First-principles data

formula, system, theory, remark, result
acid ionization [MoO2(C3H3O4)2(H2O)](aq) ⇌ H⁺(aq) + [MoO2(C3H2O4)(C3H3O4)(H2O)]⁻(aq), "ligand, in any protonation state: malonate", r²SCAN-D4/SMD//B3LYP-D4 with 12 explicit outer waters, the same calculation in ωB97M-V/SMD missed its lab check; the method's mean absolute error on like measurements is 2.6 log units; a species often fell apart among outer waters, negative base-10 logarithm of the acid dissociation constant at 25 °C 2.4
loss of H⁺ from [Y(C2H4NO2)(H2O)6]²⁺ to form [Y(C2H4NO2)(OH)(H2O)5]⁺ in aqueous solution, "ligand, in any protonation state: glycinate", PBE0-D3(BJ)/SMD//B3LYP-D4 with no outer waters and a literature proton hydration energy, the same calculation in ωB97M-V/SMD missed its lab check; the method's mean absolute error on like measurements is 4.1 log units, negative base-10 logarithm of the acid dissociation constant at 25 °C 10.1
aqueous [CeF5(H2O)2]⁻ ⇌ [CeF5(OH)]²⁻ + H2O + H⁺, -, ωB97M-V/C-PCM//B3LYP-D4 with no outer waters and a literature proton hydration energy, the same calculation in ωB97M-V/SMD missed its lab check, negative base-10 logarithm of the acid dissociation constant at 25 °C 8.0
loss of H⁺ from [Y(H3SiO4)(H2O)7]²⁺ to form [Y(H3SiO4)(OH)(H2O)6]⁺ in aqueous solution, "ligand, in any protonation state: silicate", r²SCAN-D4/SMD//B3LYP-D4 with 12 explicit outer waters, the same calculation in ωB97M-V/SMD missed its lab check; the method's mean absolute error on like measurements is 2.6 log units, negative base-10 logarithm of the acid dissociation constant at 25 °C 5.3
formation of [Cd(C6H4O2)(OH)(H2O)]⁻ from aqueous [Cd(C6H4O2)(H2O)3] with release of H2O and H⁺, "ligand, in any protonation state: catecholate", ωB97M-V/SMD//B3LYP-D4 with no outer waters and a literature proton hydration energy, this method missed its lab check; the method's mean absolute error on like measurements is 4.1 log units, negative base-10 logarithm of the acid dissociation constant at 25 °C 10.4; standard molar Gibbs energy of reaction at 25 °C 59.2 kJ/mol
loss of H⁺ from [Au(C5H7O2)(H2O)3]²⁺ to form [Au(C5H7O2)(OH)(H2O)2]⁺ in aqueous solution, "ligand, in any protonation state: acetylacetonate", ωB97M-V/SMD//B3LYP-D4 with 12 explicit outer waters, this method missed its lab check; the method's mean absolute error on like measurements is 1.6 log units, negative base-10 logarithm of the acid dissociation constant at 25 °C -0.9; standard molar Gibbs energy of reaction at 25 °C -5.1 kJ/mol
[Mn(CH2N5)(H2O)5]⁺(aq) = [Mn(CH2N5)(OH)(H2O)4](aq) + H⁺(aq), "ligand, in any protonation state: 5-aminotetrazolate", r²SCAN-D4/SMD//B3LYP-D4 with 12 explicit outer waters, the same calculation in ωB97M-V/SMD missed its lab check; the method's mean absolute error on like measurements is 2.6 log units, negative base-10 logarithm of the acid dissociation constant at 25 °C 7.0
[Ba(C3H3O4)(H2O)8]⁺(aq) = [Ba(C3H2O4)(H2O)8](aq) + H⁺(aq), "ligand, in any protonation state: malonate", r²SCAN-D4/SMD//B3LYP-D4 with no outer waters and a literature proton hydration energy, the same calculation in ωB97M-V/SMD missed its lab check; the method's mean absolute error on like measurements is 4.0 log units, negative base-10 logarithm of the acid dissociation constant at 25 °C 8.0
dissociation equilibrium [Cr(C2H7O7P2)(H2O)5]²⁺ ⇄ H⁺ + [Cr(C2H6O7P2)(H2O)4]⁺ + H2O in aqueous medium, "ligand, in any protonation state: 1-hydroxyethane-1,1-diphosphonate", LC-ωPBE-D3(BJ)/SMD//B3LYP-D4 with no outer waters and a literature proton hydration energy, the same calculation in ωB97M-V/SMD missed its lab check; the method's mean absolute error on like measurements is 4.1 log units, negative base-10 logarithm of the acid dissociation constant at 25 °C -7.8
reaction of [Ru(C2H7NO)(H2O)4]²⁺ with H2O in water to give [Ru(C2H7NO)(OH)(H2O)4]⁺ and H⁺, "ligand, in any protonation state: ethanolamine", ωB97M-V/C-PCM//B3LYP-D4 with no outer waters and a literature proton hydration energy, the same calculation in ωB97M-V/SMD missed its lab check, negative base-10 logarithm of the acid dissociation constant at 25 °C 8.5
the aqueous equilibrium [Ce(C2H3O2)2(H2O)6]⁺ ⇌ [Ce(C2H3O2)2(OH)(H2O)3] + 2 H2O + H⁺, "ligand, in any protonation state: acetate", ωB97M-V/SMD//B3LYP-D4 with no outer waters and a literature proton hydration energy, this method missed its lab check; the method's mean absolute error on like measurements is 4.1 log units, negative base-10 logarithm of the acid dissociation constant at 25 °C 9.3; standard molar Gibbs energy of reaction at 25 °C 53.1 kJ/mol
loss of H⁺ and H2O from [Fe(C5H7O2)(H2O)4]⁺ to give [Fe(C5H7O2)(OH)(H2O)2] in water, "ligand, in any protonation state: acetylacetonate", PBE0-D3(BJ)/SMD//B3LYP-D4 with no outer waters and a literature proton hydration energy, the same calculation in ωB97M-V/SMD missed its lab check; the method's mean absolute error on like measurements is 4.1 log units, negative base-10 logarithm of the acid dissociation constant at 25 °C 11.7
loss of H⁺ from [Hf(C2H5NO2)(OH)2(H2O)3]²⁺ to form [Hf(C2H4NO2)(OH)2(H2O)3]⁺ in aqueous solution, "ligand, in any protonation state: glycinate", PBE0-D3(BJ)/SMD//B3LYP-D4 with no outer waters and a literature proton hydration energy, the same calculation in ωB97M-V/SMD missed its lab check; the method's mean absolute error on like measurements is 4.1 log units, negative base-10 logarithm of the acid dissociation constant at 25 °C 1.2
the aqueous equilibrium [Zr(C2O4)2(H2O)4] ⇌ [Zr(C2O4)2(OH)(H2O)3]⁻ + H⁺, "ligand, in any protonation state: oxalate", ωB97M-V/SMD//B3LYP-D4 with no outer waters and a literature proton hydration energy, this method missed its lab check; the method's mean absolute error on like measurements is 4.1 log units, negative base-10 logarithm of the acid dissociation constant at 25 °C -0.4; standard molar Gibbs energy of reaction at 25 °C -2.4 kJ/mol
the aqueous equilibrium [Hf(C2H4NO2)2(OH)2(H2O)] ⇌ [Hf(C2H4NO2)2(OH)3]⁻ + H⁺, "ligand, in any protonation state: glycinate", LC-ωPBE-D3(BJ)/SMD//B3LYP-D4 with no outer waters and a literature proton hydration energy, the same calculation in ωB97M-V/SMD missed its lab check; the method's mean absolute error on like measurements is 4.1 log units, negative base-10 logarithm of the acid dissociation constant at 25 °C 7.2
the aqueous equilibrium [Sc(C2H7O7P2)(H2O)6]²⁺ ⇌ [Sc(C2H6O7P2)(H2O)5]⁺ + H2O + H⁺, "ligand, in any protonation state: 1-hydroxyethane-1,1-diphosphonate", PBE0-D3(BJ)/SMD//B3LYP-D4 with 12 explicit outer waters, the same calculation in ωB97M-V/SMD missed its lab check; the method's mean absolute error on like measurements is 2.2 log units, negative base-10 logarithm of the acid dissociation constant at 25 °C -3.5